Calculations on hexagonal GaNb2N (space group P63/mmc, #194) with PET-OMAD-S (machine-learned potential) yield a B0 of 181 GPa.